DFT results

According to DFT (PBEsol), SiGe [Imm2] (+0.8% uniaxial strain along [100]) has an a of 3.953 Å, a cell parameter along the b axis of 3.923 Å, a cell parameter along the c axis of 27.54 Å, a volumetric mass density of 3.915 g cm⁻³, a mean nearest-neighbour distance of 2.394 Å and a minimum first-shell coordination distance d_min of Ge of 2.395 Å.

According to DFT (PBEsol), CaFeF4 [I4/mcm] ((001)-plane biaxial strain: +1.2%) has an a of 5.399 Å, a cell parameter along the c axis of 10.55 Å, a volumetric mass density of 3.713 g cm⁻³, a mean nearest-neighbour distance of 2.056 Å, a minimum first-shell coordination distance d_min of Fe of 1.998 Å and a distance from iron to the furthest atom in its first coordination sphere of 1.998 Å.